Crystal  Case  Theory  Remark  Result
amorphous indium gallium zinc oxide with an atomic ratio of In:Ga:Zn = 2:3:1  Ga atom (bonded to 4 O; 3.08 Å from the defect) at interstitial H (charge +1; as a hydroxyl; nearest metals Zn at 2.3 Å, Ga at 2.6 Å, In at 2.6 Å, In at 2.7 Å and Ga at 2.9 Å)  HSE06 on r2SCAN geometries  such values missed their lab check; a learned potential made the glass  ⁷¹Ga quadrupolar coupling constant C_Q 17.6 MHz
amorphous Ga$_2$O$_3$ (a-Ga$_2$O$_3$)  Ga atom (bonded to 5 O and 1 H; to 5 O without the defect; 2.02 Å from the defect) at interstitial H (charge -1; as H on metal; nearest metals Ga at 1.6 Å, Ga at 2.0 Å, Ga at 2.7 Å, Ga at 2.9 Å and Ga at 2.9 Å)  LAK on r2SCAN geometries  such values missed their lab check; a learned potential made the glass; usually not the lowest form at this charge  ⁷¹Ga quadrupolar coupling constant C_Q 15.9 MHz
amorphous indium gallium zinc oxide with an atomic ratio of In:Ga:Zn = 1:4:1  Ga atom (neighbours O at 1.82, 1.82, 1.89 and 1.93 Å; nearest metal Ga at 2.99 Å; 2.37 Å from the defect) at interstitial H (charge +1; as a hydroxyl; nearest metals Ga at 2.3 Å, Ga at 2.4 Å, Ga at 2.7 Å, Ga at 3.0 Å and Ga at 3.0 Å)  r²SCAN  such values missed their lab check; a learned potential made the glass  ⁷¹Ga quadrupolar coupling constant C_Q -19.3 MHz; EFG asymmetry parameter η 0.51
In-Ga-O in the amorphous phase (In:Ga at. ratio 1:5)  Ga atom (bonded to 4 O at 1.85 to 1.93 Å), defect-free, quenched sample 5  r2SCAN with semicore states  such values missed their lab check; a learned potential made the glass  ⁷¹Ga quadrupolar coupling constant C_Q 40.9 MHz
amorphous Ga-Zn oxide (Ga:Zn = 2:1)  Ga atom (bonded to 4 O at 1.84 to 1.86 Å) (the higher in coupling of 2 such), defect-free, quenched sample 3  r2SCAN with semicore states  such values missed their lab check; a learned potential made the glass  ⁷¹Ga quadrupolar coupling constant C_Q 8.8 MHz
In-Ga-O in the amorphous phase (In:Ga at. ratio 1:2)  Ga atom (bonded to 4 O at 1.83 to 1.87 Å) (the lower in coupling of 2 such), defect-free, quenched sample 6  r2SCAN with semicore states  such values missed their lab check; a learned potential made the glass  ⁷¹Ga quadrupolar coupling constant C_Q -14.1 MHz
amorphous Ga-Zn oxide (Ga:Zn = 1:1)  Ga atom (bonded to 4 O at 1.82 to 1.96 Å), defect-free, quenched sample 4  r2SCAN with semicore states  such values missed their lab check; a learned potential made the glass  ⁷¹Ga quadrupolar coupling constant C_Q -31.5 MHz
Ga-Zn-O in the amorphous phase (Ga:Zn at. ratio 5:1)  Ga atom (bonded to 5 O at 1.90 to 1.97 Å), defect-free, quenched sample 3  LAK on r2SCAN geometries  such values missed their lab check; a learned potential made the glass  ⁷¹Ga quadrupolar coupling constant C_Q 18.2 MHz